Ti3VC2N2 in P4/mmm, W substituting for V, 1 in 4; SG4; D(E) averaged from about 0.4 eV below to about 0.4 eV above E_F: 0.426 states/eV per atom